Se1 Sn1 Te1 [P63mc] by rev-vdW-DF2 → V/N 28.2 A^3/atom
Re1 S8 Ti2 W1 [P-6m2] by r²SCAN → net magnetization 0.07 μ_B/atom
La4 Lu1 O9 Y1 [Cm] by PBEsol → unit-cell edge length a 13.50 Å, length of lattice vector b 3.845 Å, c lattice constant 8.890 Å, ρ 7.130 g/cm^3, mean NN distance 2.296 Å, β angle of the conventional unit cell 103.4 deg
W7Nb [P-4m2] by r²SCAN → formation energy from the elements 0.09 eV/atom
Co4 Cu1 Ru1 [C2/m], +2.4% uniaxial deformation along [100] by PBEsol → density of states within about 0.2 eV of the Fermi energy 1.274 states/eV per atom, degree of spin polarisation around EF -33.51 %, max. atomic spin moment ms 1.544 μB
boron nitride [P-6m2], +3% (0001) biaxial strain, out-of-plane dimension fixed by LDA → lowest zone-centre optic mode frequency (negative when imaginary) 45.51 1/cm
C1 N1 Ta1 Zr1 [P4/mmm], +1.6% uniaxial deformation along [001] by r²SCAN → unit-cell edge length a 3.180 Å, c lattice constant 4.649 Å, ρ 10.53 g/cm^3, mean NN distance 2.249 Å, shortest C–neighbor distance in the first coordination shell 2.249 Å, distance from carbon to the furthest atom in its first coordination sphere 2.324 Å
Mo1 O6 W1 [P21], (001) plane strained biaxially by -2% by PBE → harmonic mean of the directional hole effective masses 1.669 m0, E_strain 1.181 meV per atom, mean in-plane stress (negative in compression) -0.547 GPa